Calculated properties

ordered Ga₀.₈Al₀.₂P₀.₄As₀.₆ (Imm2, #44), neutral phosphorus-on-gallium antisite (site 4 of 4), supercell of 50 atoms by M06-SX (remark: doubtful) => theoretical largest energy gap near the Fermi level 0.944 eV
Mg₆Te₅Se (C2/m, #12) by DFT-HSE06 (remark: doubtful) => hole effective mass (harmonic mean over directions) 0.534 m0
Zr5Pb3Te (P63/mcm), Ta substituting for Zr (8-fold site), 1 in 20 by DFT-PBEsol => substitution energy 1.53 eV
InSnI3 (C2/m), (110) surface, 8.6 Å film by DFT-HSE06 => avg. NN distance rNN 2.973 Å, z_max − z_min of the slab's atomic positions 7.406 Å, shortest nearest-neighbor distance 2.889 Å
Ba₂InTaO₆ (Fm-3m, #225), lutetium substitutional on barium, 1/8 substitution by DFT-PBEsol => substitution energy 2.23 eV
PbAl2TiO6 (C2/c), (001) surface, 11.1 Å film by DFT-HSE06 => surface energy σ 0.97 J m-2
SrSnS₂ (Pmn2₁, #31) by DFT-PBEsol => atomic volume 25.5 Å³ per atom
Hf₃Ir₂Au₃ (P-62m, #189), neutral hafnium-on-iridium antisite, 24-atom supercell, referenced to the pure elements by vdW-DF2 (remark: doubtful: it includes the strain energy of another functional's geometry) => formation enthalpy 4.21 eV
Ga₃Al₄As₇ (R3, #146), neutral vacant arsenic site (site 3 of 3), 28-atom supercell, referenced to the pure elements by rSCAN (remark: doubtful: it includes the strain energy of another functional's geometry) => formation enthalpy 4.70 eV
SrMgIrGe₂ (I-4m2, #119), antimony substitutional on germanium, 1/10 substitution by vdW-DF2 => density of states within about 0.4 eV of the Fermi energy 0.532 states/eV per atom
CrZrTaC₃ (Imm2, #44), nitrogen substitutional on carbon (site 1 of 3), 1/15 substitution by PBEsol+DMFT => max. long-lived d moment (PM state) 1.954 Bohr magnetons, largest instantaneous d-shell magnetic moment 2.575 Bohr magnetons
Cs₃MoO₃F₃ (R3, #146) by B3LYP => theoretical largest energy gap near the Fermi level 5.989 eV, theoretical highest occupied to lowest unoccupied eigenvalue gap 5.989 eV
TaNO (C2/m), Ge substituting for Ta (next to 3 N and 3 O), 1 in 12 by DFT-PBEsol (remark: doubtful: it relaxed to a cell whose proportions differ from the given one's by over 8%) => total spin moment per cell 1 Bohr magnetons, largest local spin magnetic moment μ_spin 0.366 Bohr magnetons
Ba2HfMoO6 (Fm-3m) by PBEsol+DMFT => max. long-lived d moment (PM state) 1.680 Bohr magnetons, largest instantaneous d-shell magnetic moment 2.117 Bohr magnetons
Pd₆Ag₅Sn (P2/m, #10), neutral palladium-on-silver antisite (next to 4 Ag and 8 Pd), 24-atom supercell, referenced to the pure elements by DFT-PBEsol => formation enthalpy 0.22 eV
ZrSnTe₄ (Cmc2₁, #36) by r2SCAN+rVV10 => hole effective mass (harmonic mean over directions) 0.412 m0
ordered Ga₀.₅Al₀.₅As₀.₅Sb₀.₅ (Pmm2, #25) by DFT-PBEsol => theoretical direct gap Eg,dir 0.437 eV
La₃Ni₇Cu₂ (C2/m, #12), (100) facet, d_slab = 4.1 Å by DFT-r2SCAN => workfunction 3.36 eV
VCo3 (Pm-3m), Nb substituting for Co, 1 in 24 by HSE03 => density of states within about 0.4 eV of the Fermi energy 0.441 states/eV per atom
orthorhombic SrCuO₂, (100) facet, d_slab = 8.9 Å by r2SCAN+D3(BJ)-ATM => surface energy σ 1.26 J m-2
HfTeH₂ (R3m, #160), (11-20) facet, d_slab = 10.6 Å by WC (remark: doubtful: it includes the strain energy of another functional's geometry) => surface energy σ 0.79 J m-2
ordered Cd₀.₇₅Zn₀.₂₅S₀.₇₅Se₀.₂₅ (Amm2, #38), indium substitutional on cadmium (next to 2 S and 2 Se), 1/12 substitution by DFT (LDA) (remark: doubtful: it includes the strain energy of another functional's geometry) => substitution energy 0.71 eV
AgCuNiSn (R-3m, #166), neutral vacant tin site (next to 2 Cu and 6 Ni), 32-atom supercell, referenced to the pure elements by SevenNet-l3i5 (machine-learned potential) => formation enthalpy 1.09 eV
Ba₂CuO₂F (R-3m, #166) by DFT-HSE06 => theoretical largest energy gap near the Fermi level 3.978 eV, theoretical highest occupied to lowest unoccupied eigenvalue gap 3.978 eV
ordered Zr₀.₅Ti₀.₅GeO₄ (Cmm2, #35) by DFT-HSE06 => theoretical energy gap 3.62 eV
V3Ni (Pm-3n), Nb substituting for V, 1 in 24 by HISS (remark: doubtful: the cell isn't fully relaxed) => density of states within about 0.4 eV of the Fermi energy 0.764 states/eV per atom
TaRu₃ (P6₃/mmc, #194), (0001) facet, d_slab = 8.7 Å by v2-sregTM => workfunction 4.65 eV
InGa₂Te₂Se (Cm, #8), 2D form, 2-layer-thick film by r2SCAN+D3(BJ) => VBM depth below vacuum 5.19 eV
Nb₂WTiO₈ (Cmmm, #65) by PET-OMAD-S (machine-learned potential) => compression modulus 244 GPa
ordered Ta₁.₂₅Nb₀.₇₅N₃ (Pm, #6) by DFT-r2SCAN => ΔHf -1.20 eV/atom
PtTeSe₄ (C2/m, #12), phosphorus substitutional on selenium (2-fold site), 1/24 substitution by rVV10 => lattice parameter along the a axis 12.30 Å, b-axis length 3.898 Å, lattice constant c 7.114 Å, doped-site bond distance d_avg, averaged over the 2 nearest neighbours 2.425 Å, relative change in volume per atom -0.581 %
PtCu2Al2 (P3m1) by DFT-HSE06 => density of states within about 0.2 eV of the Fermi energy 0.268 states/eV per atom